Calculated properties

the gas-phase dissociative ionization e⁻ + HfCl4(SMe2) → HfCl3(SMe2)⁺ + Cl + 2 e⁻ | PBE0-D3(BJ)//ωB97X-D3(BJ) (remark: not checked against measurements) | thermodynamic threshold energy at 0 K 10.80 eV
gas-phase dissociative electron attachment e⁻ + SiF2(SMe) → SiF(SMe)⁻ + F | PBE0-D3(BJ)//ωB97X-D3(BJ) (remark: not checked against measurements) | thermodynamic threshold energy at 0 K 3.96 eV
dissociative electron attachment to gas-phase SiH₂(OH₂) yielding H⁻ and SiH(OH₂) | r2SCAN-D4//ωB97X-D3(BJ) (remark: not checked against measurements) | thermodynamic threshold energy at 0 K 2.47 eV
dissociative attachment process e + AlCl₂(NSi₂H₆) → Cl + AlCl(NSi₂H₆)⁻ in the gas phase | CCSD(T)//ωB97X-D3(BJ) (remark: not checked against measurements) | thermodynamic threshold energy at 0 K 2.80 eV
SiH₃CH₂CH₂SiH₂⁺ formation from gas-phase (CH₂SiH₃)₂ (e⁻ + (CH₂SiH₃)₂ → SiH₃CH₂CH₂SiH₂⁺ + H + 2e⁻), parent molecule: 1,4-disilabutane | PBE0-D3(BJ)//ωB97X-D3(BJ) (remark: not checked against measurements) | thermodynamic threshold energy at 0 K 9.97 eV
gas-phase ion-pair formation e⁻ + NHiPr → (CH3)2CNH⁺ + H⁻ + e⁻, parent molecule: isopropylaminyl radical | r2SCAN-D4//ωB97X-D3(BJ) (remark: not checked against measurements) | thermodynamic threshold energy at 0 K 9.21 eV
gas-phase dissociative ionization e⁻ + HfBr(NMe2) → HfBr⁺ + NMe2 + 2 e⁻ | PBE0-D3(BJ)//ωB97X-D3(BJ) (remark: not checked against measurements; the spin-orbit correction may lower a closed shell slightly too much) | thermodynamic threshold energy at 0 K 10.93 eV
the gas-phase dissociative electron attachment e⁻ + GaHEt2 → GaEt2 + H⁻ | B2GP-PLYP-D3(BJ)//ωB97X-D3(BJ) (remark: not checked against measurements) | thermodynamic threshold energy at 0 K 2.81 eV
gas-phase dissociative ionization e⁻ + SnMe3(CF3) → SnMe3⁺ + CF3 + 2 e⁻ | B2GP-PLYP-D3(BJ)//ωB97X-D3(BJ) (remark: not checked against measurements) | thermodynamic threshold energy at 0 K 9.30 eV
gas-phase ion-pair formation e⁻ + PhSH → Ph⁺ + SH⁻ + e⁻, parent molecule: benzenethiol | B2GP-PLYP-D3(BJ)//ωB97X-D3(BJ) (remark: not checked against measurements) | thermodynamic threshold energy at 0 K 9.69 eV
the gas-phase dissociative electron attachment e⁻ + Si(nPr)Cl3 → SiCl3⁻ + nPr | CCSD(T)//ωB97X-D3(BJ) (remark: not checked against measurements) | thermodynamic threshold energy at 0 K 1.02 eV
the gas-phase dissociative ionization e⁻ + InMe3(OMe2) → InMe2(OMe2) + CH3⁺ + 2 e⁻ | r2SCAN-D4//ωB97X-D3(BJ) (remark: not checked against measurements) | thermodynamic threshold energy at 0 K 12.67 eV
dissociative electron ionisation of isolated As(OH) (products: As⁺, OH, 2 e⁻) | PBE0-D3(BJ)//ωB97X-D3(BJ) (remark: not checked against measurements; an atom's spin-orbit lowering may be too small) | thermodynamic threshold energy at 0 K 13.02 eV
dissociative attachment process e + WOS₂ → O + WS₂⁻ in the gas phase | B2GP-PLYP-D3(BJ)//ωB97X-D3(BJ) (remark: not checked against measurements) | thermodynamic threshold energy at 0 K 4.50 eV
ionizing electron–PtCl(CO)₂ collision in the gas phase that yields the PtCl(CO) cation, a neutral CO fragment and 2 free electrons | PBE0-D3(BJ)//ωB97X-D3(BJ) (remark: not checked against measurements) | thermodynamic threshold energy at 0 K 11.01 eV
gas-phase dissociative electron attachment e⁻ + TaCl4(StBu) → TaCl4 + StBu⁻ | PBE0-D3(BJ)//ωB97X-D3(BJ) (remark: not checked against measurements) | thermodynamic threshold energy at 0 K 0.82 eV
gas-phase dissociative ionization e⁻ + TaCl4(dmae) → TaCl4⁺ + dmae + 2 e⁻, dmae: 2-dimethylaminoethoxo | B2GP-PLYP-D3(BJ)//ωB97X-D3(BJ) (remark: not checked against measurements) | thermodynamic threshold energy at 0 K 12.34 eV
polar dissociation of an isolated In(SH)₂ molecule to In(SH)⁺ and SH⁻ by electron impact | r2SCAN-D4//ωB97X-D3(BJ) (remark: not checked against measurements) | thermodynamic threshold energy at 0 K 7.80 eV
the gas-phase ion-pair formation e⁻ + Ge(OMe)4 → Ge(OMe)3⁻ + OCH3⁺ (rearranged) + e⁻ | r2SCAN-D4//ωB97X-D3(BJ) (remark: not checked against measurements) | thermodynamic threshold energy at 0 K 8.55 eV
the gas-phase ion-pair formation e⁻ + SnMe3Cl → SnMe3⁺ + Cl⁻ + e⁻ | CCSD(T)//ωB97X-D3(BJ) (remark: not checked against measurements) | thermodynamic threshold energy at 0 K 7.11 eV
gas-phase dissociative electron attachment e⁻ + PO(OMe) → P(OMe) + O⁻ | B2GP-PLYP-D3(BJ)//ωB97X-D3(BJ) (remark: not checked against measurements) | thermodynamic threshold energy at 0 K 5.66 eV
dissociative attachment process e + SiClI₃ → I + SiClI₂⁻ in the gas phase | B2GP-PLYP-D3(BJ)//ωB97X-D3(BJ) (remark: not checked against measurements) | thermodynamic threshold energy at 0 K -0.20 eV
CFI⁺ formation from gas-phase CFClI (e⁻ + CFClI → CFI⁺ + Cl + 2e⁻) | r2SCAN-D4//ωB97X-D3(BJ) (remark: not checked against measurements) | thermodynamic threshold energy at 0 K 12.04 eV
dissociative attachment process e + GaH₂(NiPr₂) → H + GaH(NiPr₂)⁻ in the gas phase | PBE0-D3(BJ)//ωB97X-D3(BJ) (remark: not checked against measurements) | thermodynamic threshold energy at 0 K 2.01 eV